{"compound": "intermetallic Sc3HfZn8", "space_group": "P3m1", "method": "r2SCAN", "on-site magnetic moment m_Hf [Bohr magnetons]": 0.56}
{"compound": "TlPuSiS4", "space_group": "P-1", "method": "r²SCAN+rVV10", "on-site magnetic moment m_Pu [Bohr magnetons]": 4.76}
{"compound": "EuCu(CO3)2", "space_group": "C2/c", "method": "r2SCAN", "on-site magnetic moment m_Eu [Bohr magnetons]": 6.36, "on-site magnetic moment m_Cu [Bohr magnetons]": -0.33}
{"compound": "sodium uranium tin sulfide Na3U3SnS8", "space_group": "R-3m", "method": "r2SCAN", "on-site magnetic moment m_U [Bohr magnetons]": 2.16}